Simulation summary

When MnCuF6 (#2) is calculated with r2SCAN+U, the average Bader volume per Cu atom is 8.6 Å^3, the average Bader volume per Mn atom is 6.2 Å^3 and the average Bader volume per F atom is 12.9 Å^3.

When AgLaBaTe2Se (#63) is calculated with r2SCAN+rVV10, the electron occupation of the 4d subshell per silver atom is 9.8, the VBM-referenced center of mass of the occupied Ag 4d partial DOS is -3.93 eV, the electron occupation of the 5p subshell per barium atom is 6.0, the VBM-referenced center of mass of the occupied Ba 5p partial DOS is -13.08 eV, the electron occupation of the 5d subshell per lanthanum atom is 1.9 and the electron occupation of the 4f subshell per lanthanum atom is 0.2.

When Li2MgSiSe4 (Pmn21) is calculated with r2SCAN, the n-type DOS effective mass is 0.73 m_0, the N_c at 300 K is 1.6e+19 per cm³, the energy of the next conduction band above the lowest one is 0.07 eV, the effective hole mass is 1.4 m_0, the effective hole mass for density of states calculations is 3.4 m_0 and the effective valence band density of states (300 K) is 1.6e+20 per cm³.

We ran r2SCAN on AuLa3C (#12) and found that its electron occupation of the 5d subshell per lanthanum atom is 2.1, its electron occupation of the 4f subshell per lanthanum atom is 0.2, its La 4f-band center vs. E_F (occupied states) is -1.67 eV, its electron occupation of the 5d subshell per gold atom is 9.5, its Au 5d-band center vs. E_F (occupied states) is -4.88 eV and its electron occupation of the 2p subshell per carbon atom is 3.1.

When InFeF3 (#140) is calculated with r2SCAN+U, the electron effective mass in the ab plane is 0.36 m_0 and the electron mass parallel to the c-axis is 0.74 m_0.

We ran r2SCAN on Sr3Zn2Al2 (Pbcm) and found that its enthalpy of formation is -0.21 eV per atom.

When U2ScCs3Te6 (#12) is calculated with r2SCAN+rVV10, the conduction-band effective mass is 0.45 m_0.

When Eu2MgNpO6 (C2/m) is calculated with r2SCAN+U, the μ_Eu is 6.36 Bohr magnetons and the μ_Np is 1.81 Bohr magnetons.

We ran r2SCAN+rVV10 on GaHgLiCl4 (#12) and found that its enthalpy of formation is -1.33 eV per atom.

We ran r2SCAN+rVV10 on C14H14O2S2 (C2/c) and found that its electron mass 12° off the [10−1] direction is 13 m_0, its electron mass 28° off the [101] direction is 26 m_0 and its m_e* along b is 36 m_0.

We ran r2SCAN on NiZr2SiP (#194) and found that its abs. cross section per particle volume (small sphere in water, 400–700 nm) is 13 μm²/μm³ and its abs. cross section per particle volume (small sphere in water, 700–1350 nm) is 5.6 μm²/μm³.

We ran r2SCAN on Os3UB2 (#191) and found that its nearest-neighbour bond length d(Os–B) is 2.18 Å and its nearest-neighbour U–U distance is 2.98 Å.

We ran r2SCAN+rVV10 on C2H12O4S (#14) and found that its n-type DOS effective mass is 6.9 m_0, its N_c at 300 K is 4.5e+20 per cm³, its energy of the next conduction band above the lowest one is 0.00 eV, its effective hole mass is 10 m_0, its effective hole mass for density of states calculations is 8.3 m_0 and its effective valence band density of states (300 K) is 6e+20 per cm³.

When BaEuI4 (C2/c) is calculated with r2SCAN+rVV10, the depth of the opposite-spin VBM below the overall VBM is 2.41 eV and the absolute difference between majority- and minority-spin CBM energies is 0.36 eV.

We ran HSE06 on CuK3Cl5 (#72) and found that its calculated VBM–CBM gap is 2.25 eV.

We ran r2SCAN+rVV10 on Ba2Rh3AgBi4 (P-4m2) and found that its average Bader volume per Ba atom is 26.5 Å^3, its average Bader volume per Rh atom is 23.4 Å^3, its average Bader volume per Ag atom is 21.8 Å^3 and its average Bader volume per Bi atom is 27.5 Å^3.